DFT results

- bare a-HfO2 surface, surface Hf atom (bonded to 5 O, and to S of the adsorbate; 1.7 Å below the adsorbate-free surface's top heavy atom) beside reacted EtSH (split into C2H5S (on Hf) and H (on O)), coverage 0.84 × 10¹⁴ cm⁻²: r2SCAN on r2SCAN+rVV10 geometries (remark: one small patch, and a learned potential made the glass; other products may be lower) atoms-in-molecules (AIM) charge on Hf in the ground state 2.53 e, Hf Bader charge (core-hole state, incl. hole charge) 2.58 e